1. tetragonal Ta-Mn compound Ta4Mn (space group I4/m, tetragonal): DFT-HSE06 (remark: without LO-TO splitting) highest Γ-point phonon frequency 259 cm⁻¹
2. monoclinic ZnCu2SiTe3S (space group Pc, monoclinic): MACE-MPA-0 (machine-learned potential) bulk elastic modulus 52 GPa
3. trigonal hafnium tin vanadium telluride (Hf2SnV2Te10) (space group P-3m1, trigonal): HSEsol maximum local spin moment 1.957 Bohr magnetons
4. L12 Fe3Ga, -1.5% uniaxial strain along [111]: r2SCAN+rVV10 DOS within ~0.2 eV of E_F 0.383 states/eV per atom, avg. Fermi velocity v_F 3.535 10⁵ m/s, spin polarization around the Fermi energy -48.23 %, maximum local spin moment 2.528 Bohr magnetons, E_strain 2.873 meV/atom, uniaxial stress (+ tensile, − compressive) -5.103 GPa; vs lab value: unstrained Fe3Ga (Fm-3m): ordered moment 1.5 μB (for Fe, 298 K, site A)